Computed values

polar Pca2₁ phase of HfO₂ with 3.12 cat.% Gd and 3.12 cat.% Ta, zero pressure, single Hf₃₀GdTaO₆₄ SQS realization, uniform (no nucleation or domain walls) switching via Pbcm with through-plane O displacement past the cations by DFT-r2SCAN (remark: the same calculation in r2SCAN+rVV10 missed its lab check; real films switch at far lower fields) → intrinsic coercive field from the path's steepest slope (forward) 19.1 MV/cm, intrinsic coercive field from the path's steepest slope (backward) 19.6 MV/cm